Calculated properties

monoclinic CdAg2GeTe2Se2 in C2, no. 5, -0.75% biaxial strain in the (100) plane by DFT (r2SCAN) (remark: without LO-TO splitting) => highest optical phonon frequency at Γ 255 cm-1
monoclinic intermetallic Ir2Cu2Ag in C2/m, no. 12 by HSE03 => calculated Eg 0.00 eV
cubic intermetallic V2MoRu in Fm-3m, no. 225 by vdW-DF2 => heat of formation -0.26 eV per atom
Mg4Zn3In in P4/mmm by r²SCAN+D3(BJ) => heat of formation -0.07 eV per atom